## one H2 molecule on free-standing graphene with a six-atom hole (one ring) whose 6 rim atoms are replaced by N
rev-vdW-DF2 on r²SCAN+rVV10 geometries results
remark: r2SCAN+rVV10 missed its lab check on the few such cases measured; the molecule can also react with the sheet; partly strain, at r2SCAN+rVV10's lattice constant
potential energy at the permeation saddle point relative to infinite gas–sheet separation: 0.145 eV
energy difference between the permeation transition state and the physisorbed state: 0.238 eV